Relaxed structures from a DFT study of O on Sb's site at the Al core of the 90° Shockley partial in AlSb (F-43m)

They can include metastable forms and reference structures, such as a clean host or a free molecule. Learned potentials proposed many of the starting structures, and made any amorphous part.

The defect in the dipole's cell (Al288OSb287, charge +3), relaxed in r2SCAN:
576
Lattice="21.3824 -21.4636 0.0156 23.9224 21.4636 -0.0279 0 0 17.4789" pbc="T T T"
Sb 22.254 -18.329 0.014
Al 24.752 -17.423 0.022
Sb 24.639 -14.751 0.013
Sb 17.073 -14.735 0.022
Al 19.601 -13.84 0.019
Al 27.129 -13.824 0.014
Sb 11.958 -11.163 0.039
Sb 19.563 -11.158 0.017
Sb 27.097 -11.162 0.007
Al 22.091 -10.274 0.011
Al 14.483 -10.217 0.036
Sb 22.124 -7.593 0.01
Sb 29.626 -7.634 0.003
Sb 14.505 -7.501 0.045
Al 32.132 -6.755 0.021
Al 9.368 -6.686 0.035
Al 17.074 -6.674 0.024
Al 24.651 -6.701 0.004
Sb 32.19 -4.078 0.022
Sb 9.27 -4.005 0.042
Sb 17.197 -3.988 0.029
Sb 24.776 -4.02 0
Al 4.169 -3.127 0.023
Al 19.775 -3.118 0.013
Sb 20.127 -0.452 0.009
Al 1.229 0.465 0.012
Al 22.673 0.472 -0.008
Sb 8.318 3.132 -0.007
Sb 23.038 3.132 -0.009
Sb 38.593 3.095 0.017
Al 25.58 4.043 -0.005
Al 41.116 4.049 -0.004
Sb 25.697 6.718 -0.001
Sb 33.331 6.656 0.041
Sb 18.235 6.791 -0.005
Al 28.234 7.602 0.008
Al 35.874 7.586 0.012
Al 20.739 7.652 -0.006
Sb 20.741 10.311 0.003
Sb 28.269 10.284 0.006
Al 15.724 11.137 0.024
Al 23.246 11.203 -0.003
Al 30.802 11.172 0.023
Sb 23.192 13.877 -0.005
Sb 30.768 13.859 0.009
Al 18.186 14.684 -0.009
Al 25.703 14.765 -0.004
Sb 25.577 17.443 -0.015
Al 20.547 18.323 -0.016
Sb 3.785 -0.456 0.072
Al 8.577 0.455 0.058
Al 15.231 0.779 0.056
Al 33.307 3.951 0.092
Sb 15.693 13.792 0.073
Al 34.711 -3.277 0.215
Al 12.748 1.049 0.528
Sb 35.245 -0.665 0.736
Sb 37.891 -0.66 1.933
Sb 31.334 -0.502 2.126
Al 26.47 0.466 2.104
Sb 11.994 3.086 2.089
Al 14.405 4.18 2.092
Al 9.493 7.594 2.139
Sb 18.494 -18.313 2.198
Al 21.006 -17.41 2.202
Sb 20.876 -14.738 2.199
Sb 28.377 -14.742 2.18
Al 15.754 -13.879 2.205
Al 23.387 -13.847 2.196
Sb 15.748 -11.172 2.204
Sb 23.345 -11.174 2.192
Sb 30.842 -11.213 2.176
Al 33.348 -10.356 2.181
Al 18.289 -10.273 2.204
Al 25.855 -10.277 2.192
Al 10.698 -10.224 2.227
Sb 33.336 -7.711 2.187
Sb 18.328 -7.58 2.209
Sb 25.881 -7.606 2.187
Sb 10.701 -7.503 2.226
Al 20.874 -6.702 2.197
Al 28.396 -6.732 2.182
Al 13.219 -6.493 2.204
Sb 28.49 -4.053 2.178
Sb 5.476 -4.009 2.216
Sb 21.006 -4.018 2.2
Sb 13.23 -3.724 2.195
Al 38.256 -3.302 2.192
Al 30.999 -3.179 2.2
Al 15.893 -3.072 2.187
Al 23.554 -3.113 2.183
Sb 16.362 -0.407 2.178
Sb 23.902 -0.445 2.161
Al 5.068 0.459 2.245
Al 18.948 0.487 2.198
Al 42.803 0.486 2.155
Sb 4.617 3.117 2.187
Sb 19.311 3.145 2.178
Sb 26.842 3.129 2.169
Al 37.186 3.9 2.199
Al 21.834 4.043 2.18
Al 29.423 4.003 2.18
Al 7.083 4.063 2.163
Sb 37.136 6.62 2.187
Sb 21.939 6.716 2.182
Sb 29.511 6.692 2.187
Sb 14.463 6.812 2.171
Al 16.981 7.634 2.179
Al 24.456 7.621 2.185
Al 32.067 7.568 2.235
Sb 16.979 10.284 2.204
Sb 24.488 10.299 2.186
Sb 32.095 10.279 2.21
Al 19.48 11.177 2.188
Al 27.009 11.192 2.189
Sb 19.432 13.843 2.19
Sb 26.975 13.874 2.185
Al 21.926 14.752 2.182
Al 29.498 14.772 2.196
Sb 21.8 17.426 2.171
Al 24.29 18.335 2.169
Sb 23.95 21.01 2.172
Al 35.829 -6.854 2.3
Al 8.002 -3.083 2.267
Sb 34.538 3.038 2.326
Sb 35.791 -4.204 2.428
Sb 7.652 -0.412 2.378
Al 33.783 0.459 2.658
Al 38.904 0.463 4.235
Sb 27.581 -0.46 4.328
Sb 41.494 -0.454 4.275
Al 30.089 0.462 4.256
Sb 15.617 3.331 4.319
Al 10.779 4.03 4.342
Al 41.111 4.04 4.348
Sb 10.756 6.696 4.301
Al 20.545 18.342 4.349
Sb 22.262 -18.328 4.386
Al 24.76 -17.425 4.384
Sb 24.634 -14.757 4.379
Sb 17.069 -14.745 4.383
Al 19.598 -13.85 4.382
Al 27.133 -13.866 4.372
Sb 11.959 -11.182 4.4
Sb 19.565 -11.17 4.382
Sb 27.082 -11.202 4.371
Al 22.091 -10.283 4.377
Al 29.589 -10.343 4.359
Al 14.482 -10.224 4.376
Sb 29.578 -7.688 4.366
Sb 22.128 -7.604 4.375
Sb 14.497 -7.505 4.363
Al 32.093 -6.894 4.372
Al 17.061 -6.656 4.386
Al 24.65 -6.705 4.37
Al 9.437 -6.547 4.412
Sb 32.085 -4.26 4.361
Sb 39.481 -4.096 4.405
Sb 17.157 -3.957 4.388
Sb 24.772 -4.028 4.364
Sb 9.462 -3.82 4.424
Al 4.145 -3.136 4.392
Al 19.751 -3.108 4.377
Al 27.297 -3.134 4.36
Sb 3.796 -0.462 4.394
Sb 20.1 -0.438 4.407
Al 1.262 0.471 4.367
Al 22.685 0.468 4.365
Al 15.685 0.73 4.429
Sb 23.047 3.131 4.364
Sb 30.668 3.093 4.392
Sb 38.568 3.121 4.364
Sb 8.284 3.192 4.361
Al 25.592 4.038 4.356
Al 18.16 4.114 4.359
Sb 33.325 6.642 4.446
Sb 25.71 6.719 4.364
Sb 18.204 6.761 4.372
Al 13.221 7.648 4.357
Al 20.717 7.627 4.366
Al 28.247 7.616 4.367
Al 35.874 7.567 4.38
Sb 13.21 10.291 4.368
Sb 20.727 10.289 4.37
Sb 28.293 10.306 4.37
Al 15.729 11.116 4.399
Al 23.233 11.19 4.371
Al 30.828 11.219 4.385
Sb 15.711 13.762 4.445
Sb 23.183 13.863 4.368
Sb 30.831 13.926 4.377
Al 18.185 14.699 4.386
Al 25.691 14.754 4.367
Sb 25.56 17.43 4.357
Al 12.062 -2.755 4.479
Al 33.294 3.936 4.511
Al 34.505 -3.303 4.606
Al 8.866 0.594 4.591
O 12.185 -1.062 4.756
Sb 34 -0.681 5.143
Al 11.257 0.144 5.556
Sb 31.342 -0.675 6.307
Sb 12.001 2.853 6.376
Sb 30.844 -11.212 6.538
Sb 21.012 -4.021 6.549
Al 30.952 -3.306 6.535
Al 23.56 -3.118 6.55
Sb 23.899 -0.451 6.545
Sb 37.899 -0.507 6.47
Al 26.438 0.48 6.531
Al 42.771 0.471 6.466
Al 21.816 4.03 6.547
Al 14.346 4.076 6.524
Sb 14.435 6.731 6.531
Al 9.505 7.59 6.489
Al 24.452 7.608 6.55
Sb 21.8 17.431 6.537
Al 24.291 18.342 6.54
Sb 23.951 21.019 6.51
Sb 18.469 -18.324 6.564
Al 20.99 -17.422 6.568
Sb 20.863 -14.748 6.57
Sb 28.381 -14.733 6.562
Al 23.378 -13.861 6.565
Al 15.798 -13.833 6.568
Sb 23.334 -11.187 6.564
Sb 15.767 -11.142 6.556
Al 18.305 -10.261 6.563
Al 25.844 -10.294 6.553
Al 33.342 -10.33 6.57
Al 10.693 -10.248 6.585
Sb 33.332 -7.682 6.581
Sb 18.341 -7.576 6.556
Sb 25.862 -7.626 6.556
Sb 10.7 -7.536 6.583
Al 28.378 -6.774 6.554
Al 35.837 -6.846 6.638
Al 20.884 -6.7 6.556
Al 13.247 -6.624 6.574
Sb 28.441 -4.107 6.553
Sb 5.454 -4.028 6.574
Sb 13.288 -3.924 6.581
Al 38.217 -3.188 6.567
Al 7.97 -3.091 6.568
Al 15.883 -3.102 6.596
Sb 7.467 -0.443 6.637
Al 4.948 0.468 6.601
Al 18.841 0.474 6.594
Sb 4.617 3.132 6.556
Sb 19.282 3.127 6.551
Sb 26.82 3.14 6.55
Al 29.385 4.031 6.551
Al 37.282 4.022 6.584
Al 7.091 4.073 6.555
Sb 21.93 6.706 6.552
Sb 29.495 6.712 6.561
Sb 37.195 6.707 6.563
Al 16.948 7.597 6.562
Al 32.046 7.592 6.603
Sb 16.966 10.253 6.584
Sb 24.484 10.286 6.553
Sb 32.084 10.29 6.576
Al 19.472 11.146 6.557
Al 27.007 11.179 6.555
Sb 19.439 13.809 6.556
Sb 26.968 13.861 6.551
Al 21.922 14.753 6.55
Al 29.491 14.756 6.555
Sb 35.802 -4.195 6.718
Sb 16.176 -0.403 6.738
Sb 34.744 3.09 6.7
Al 35.468 0.503 7.021
Sb 11.23 -0.481 8.325
Al 10.828 3.998 8.534
Sb 27.753 -0.459 8.649
Al 30.349 0.456 8.608
Al 39.147 0.452 8.604
Sb 10.746 6.67 8.648
Sb 24.64 -14.75 8.749
Al 27.131 -13.822 8.731
Sb 27.096 -11.161 8.738
Al 22.089 -10.276 8.748
Al 29.614 -10.307 8.724
Sb 14.534 -7.576 8.734
Sb 22.124 -7.595 8.747
Sb 29.625 -7.636 8.739
Al 17.085 -6.695 8.748
Al 24.65 -6.704 8.742
Sb 39.472 -4.123 8.725
Sb 17.21 -4.008 8.74
Sb 24.776 -4.022 8.737
Al 11.835 -3.092 8.705
Al 19.78 -3.131 8.74
Al 27.307 -3.122 8.731
Sb 20.128 -0.463 8.725
Sb 41.654 -0.462 8.687
Al 22.675 0.469 8.714
Sb 8.336 3.138 8.719
Sb 23.035 3.129 8.733
Sb 30.7 3.112 8.708
Sb 15.607 3.288 8.722
Al 25.578 4.042 8.735
Al 41.114 4.049 8.735
Al 18.129 4.091 8.734
Sb 18.201 6.742 8.743
Sb 25.696 6.717 8.74
Al 13.217 7.615 8.712
Al 20.71 7.623 8.737
Al 28.234 7.603 8.748
Al 35.873 7.576 8.749
Sb 13.213 10.26 8.725
Sb 20.727 10.288 8.744
Sb 28.27 10.286 8.746
Al 23.234 11.191 8.737
Sb 23.188 13.868 8.735
Sb 30.775 13.865 8.748
Al 18.183 14.68 8.732
Al 25.699 14.762 8.736
Sb 25.576 17.44 8.727
Al 20.543 18.321 8.724
Sb 22.26 -18.328 8.753
Al 24.76 -17.423 8.754
Sb 17.071 -14.735 8.758
Al 19.599 -13.841 8.756
Sb 11.958 -11.178 8.773
Sb 19.561 -11.16 8.753
Al 14.496 -10.27 8.753
Al 32.131 -6.755 8.758
Al 9.378 -6.68 8.77
Sb 32.188 -4.079 8.76
Sb 9.283 -3.989 8.768
Al 4.167 -3.123 8.765
Sb 3.797 -0.452 8.806
Al 1.236 0.466 8.752
Al 8.702 0.48 8.798
Sb 38.591 3.094 8.756
Al 33.307 3.946 8.83
Sb 33.329 6.65 8.78
Al 15.719 11.129 8.768
Al 30.804 11.174 8.763
Sb 15.69 13.785 8.814
Al 34.709 -3.277 8.954
Al 15.083 0.707 8.972
Sb 35.242 -0.666 9.475
Al 12.641 0.652 10.273
Sb 37.887 -0.659 10.673
Sb 13.314 -3.939 10.834
Al 26.473 0.464 10.836
Sb 11.938 3.174 10.805
Al 9.502 7.581 10.836
Sb 18.492 -18.309 10.938
Al 21.006 -17.406 10.938
Sb 20.874 -14.734 10.938
Sb 28.374 -14.718 10.905
Al 15.755 -13.885 10.947
Al 23.387 -13.845 10.931
Sb 15.75 -11.183 10.947
Sb 23.343 -11.172 10.931
Sb 30.845 -11.223 10.897
Al 33.346 -10.352 10.918
Al 18.289 -10.278 10.942
Al 25.855 -10.28 10.927
Sb 33.334 -7.709 10.925
Sb 18.33 -7.586 10.945
Sb 25.879 -7.607 10.926
Al 20.875 -6.705 10.934
Al 28.395 -6.735 10.92
Al 13.257 -6.644 10.896
Sb 28.487 -4.056 10.918
Sb 21.007 -4.022 10.934
Al 38.253 -3.301 10.931
Al 30.997 -3.18 10.939
Al 15.936 -3.104 10.909
Al 23.555 -3.117 10.919
Sb 31.331 -0.504 10.866
Sb 23.907 -0.449 10.885
Al 18.983 0.477 10.921
Al 42.794 0.488 10.889
Sb 4.628 3.123 10.92
Sb 19.294 3.135 10.917
Sb 26.845 3.126 10.905
Al 37.185 3.898 10.939
Al 21.818 4.04 10.917
Al 29.424 3.999 10.918
Al 7.087 4.097 10.874
Al 14.387 4.168 10.901
Sb 37.136 6.617 10.927
Sb 21.931 6.711 10.921
Sb 29.51 6.688 10.925
Sb 14.451 6.802 10.918
Al 16.97 7.619 10.929
Al 24.45 7.62 10.924
Sb 16.975 10.271 10.946
Sb 24.486 10.298 10.925
Sb 32.091 10.267 10.947
Al 19.475 11.168 10.929
Al 27.009 11.194 10.928
Sb 19.429 13.835 10.93
Sb 26.979 13.877 10.924
Al 21.922 14.747 10.921
Al 29.504 14.778 10.933
Sb 21.797 17.421 10.91
Al 24.286 18.334 10.908
Sb 23.937 21.008 10.899
Al 10.693 -10.248 10.963
Sb 10.701 -7.533 10.956
Al 35.828 -6.854 11.039
Sb 5.489 -4 10.955
Al 8.019 -3.07 10.986
Sb 16.446 -0.452 10.954
Al 5.088 0.469 10.968
Al 32.065 7.559 10.974
Sb 7.7 -0.391 11.103
Sb 34.537 3.036 11.066
Sb 35.788 -4.203 11.168
Al 33.78 0.458 11.398
Sb 12.779 -0.451 12.748
Sb 41.492 -0.452 13.013
Al 30.084 0.46 12.996
Al 38.903 0.465 12.974
Sb 15.573 3.144 13.049
Al 10.749 4.112 13.043
Sb 10.736 6.76 13.042
Sb 22.264 -18.324 13.12
Al 24.764 -17.419 13.119
Sb 24.634 -14.753 13.116
Sb 17.067 -14.738 13.131
Al 27.133 -13.86 13.109
Al 19.598 -13.846 13.123
Sb 11.96 -11.188 13.141
Sb 19.562 -11.165 13.126
Sb 27.081 -11.199 13.109
Al 29.593 -10.352 13.088
Al 22.09 -10.28 13.119
Al 14.487 -10.241 13.127
Sb 29.578 -7.695 13.101
Sb 22.124 -7.601 13.119
Sb 14.508 -7.53 13.117
Al 32.091 -6.893 13.11
Al 17.068 -6.668 13.128
Al 24.648 -6.706 13.111
Al 9.446 -6.569 13.145
Sb 32.083 -4.259 13.101
Sb 39.481 -4.094 13.143
Sb 17.169 -3.973 13.132
Sb 24.768 -4.029 13.106
Sb 9.463 -3.83 13.149
Al 4.146 -3.137 13.127
Al 12.129 -3.058 13.059
Al 19.76 -3.112 13.115
Al 27.294 -3.136 13.101
Sb 3.777 -0.465 13.096
Sb 27.574 -0.461 13.068
Sb 20.141 -0.447 13.13
Al 1.247 0.473 13.086
Al 15.267 0.478 13.14
Al 22.708 0.466 13.093
Sb 23.053 3.13 13.092
Sb 30.667 3.091 13.131
Sb 38.568 3.123 13.104
Sb 8.245 3.262 13.102
Al 18.082 4.039 13.1
Al 25.595 4.039 13.09
Al 41.11 4.045 13.09
Sb 18.181 6.704 13.11
Sb 25.711 6.72 13.1
Al 20.692 7.6 13.105
Al 28.248 7.615 13.105
Al 35.873 7.562 13.121
Al 13.22 7.664 13.097
Sb 13.209 10.304 13.107
Sb 20.718 10.269 13.108
Sb 28.293 10.306 13.108
Al 15.731 11.121 13.137
Al 23.224 11.179 13.109
Al 30.83 11.215 13.122
Sb 23.18 13.855 13.106
Sb 30.834 13.923 13.113
Al 18.185 14.701 13.124
Al 25.689 14.75 13.105
Sb 25.56 17.427 13.094
Al 20.544 18.343 13.087
Sb 33.325 6.639 13.186
Sb 15.711 13.766 13.183
Al 34.503 -3.301 13.345
Al 33.293 3.933 13.251
Al 8.744 0.67 13.36
Sb 33.997 -0.68 13.885
Al 11.123 0.637 14.497
Sb 31.339 -0.675 15.048
Sb 37.901 -0.504 15.211
Al 42.773 0.473 15.203
Sb 11.949 3.123 15.217
Al 14.427 4.089 15.232
Al 9.49 7.612 15.244
Sb 23.954 21.021 15.242
Sb 18.471 -18.323 15.302
Al 20.991 -17.42 15.306
Sb 20.865 -14.746 15.31
Sb 28.368 -14.714 15.313
Al 23.38 -13.859 15.306
Al 15.796 -13.821 15.32
Sb 23.335 -11.185 15.305
Sb 30.84 -11.195 15.284
Sb 15.761 -11.125 15.323
Al 18.303 -10.255 15.311
Al 25.847 -10.296 15.296
Al 33.342 -10.322 15.31
Al 10.696 -10.244 15.324
Sb 33.332 -7.675 15.321
Sb 18.334 -7.569 15.312
Sb 25.862 -7.627 15.297
Sb 10.706 -7.529 15.327
Al 28.38 -6.778 15.292
Al 20.879 -6.695 15.303
Al 13.254 -6.609 15.319
Sb 28.44 -4.11 15.292
Sb 5.461 -4.03 15.307
Sb 21.007 -4.015 15.299
Sb 13.312 -3.894 15.327
Al 30.951 -3.306 15.276
Al 38.218 -3.185 15.305
Al 7.979 -3.088 15.316
Al 15.928 -3.064 15.342
Al 23.556 -3.115 15.293
Sb 23.893 -0.447 15.294
Al 4.877 0.469 15.313
Al 18.906 0.473 15.315
Al 26.434 0.48 15.274
Sb 4.605 3.138 15.297
Sb 19.307 3.129 15.274
Sb 26.82 3.14 15.288
Al 21.829 4.035 15.274
Al 29.385 4.032 15.289
Al 37.284 4.025 15.325
Al 7.074 4.098 15.322
Sb 14.445 6.743 15.261
Sb 21.937 6.71 15.286
Sb 29.496 6.713 15.299
Sb 37.195 6.711 15.306
Al 16.957 7.607 15.291
Al 24.457 7.611 15.285
Al 32.047 7.593 15.342
Sb 16.972 10.262 15.319
Sb 24.487 10.289 15.291
Sb 32.086 10.292 15.315
Al 19.477 11.151 15.293
Al 27.01 11.18 15.293
Sb 19.442 13.814 15.293
Sb 26.969 13.862 15.288
Al 21.925 14.756 15.287
Al 29.493 14.752 15.292
Sb 21.802 17.434 15.274
Al 24.293 18.344 15.277
Al 35.838 -6.842 15.377
Sb 7.372 -0.456 15.362
Sb 16.329 -0.397 15.397
Sb 34.745 3.092 15.441
Sb 35.803 -4.191 15.456
Al 35.469 0.504 15.761
Sb 10.994 -0.538 16.947
Al 30.347 0.458 17.349
Al 39.153 0.453 17.345
Al 11.803 -3.075 17.429
Sb 27.749 -0.458 17.392
Sb 41.661 -0.46 17.427
Sb 30.699 3.115 17.448
Sb 15.722 3.361 17.43
Al 10.771 4.091 17.412
Sb 10.735 6.74 17.426
Al 13.229 7.627 17.447
Al 29.612 -10.304 17.475
Sb 39.475 -4.12 17.463
Al 27.307 -3.122 17.471
Al 18.216 4.153 17.46
Sb 13.218 10.269 17.461
